First-principles data

interstitial H near the Si3N4/GaN(1-100) interface, distance to interface 2 = 3.4 Å, in a-Si3N4, CN(N) = 1 at q = +1, CN(Si) = 1 at q = -1
functional: TASK
remark: one site in one model; shallow levels aren't counted
lowest-energy charge state over the entire GaN bandgap: 1 e

O replacing a dangling-bond N atom whose three back-bonds go to Ga, near the HfO2/GaN(0001) interface, at a depth of 1.3 Å in GaN, measured from interface 2 between its N face (000-1) and HfO2
functional: DFT-r2SCAN
remark: one site in one model; shallow levels aren't counted
lowest-energy charge state over the entire GaN bandgap: 0.00 e